rock-salt TiN, +2.4% (111) biaxial strain by r2SCAN-L => electronic density of states near the Fermi level (within about 0.2 eV) 0.458 states/eV per atom, mean Fermi velocity ⟨vF⟩ 6.469 10⁵ m/s, strain energy per atom 18.36 meV atom⁻¹, average of the two in-plane principal stresses (tension taken as positive) 12.79 GPa
YLi3As2 (P-3m1, no. 164) by PBEsol => cell volume per atom 17.0 Å³ per atom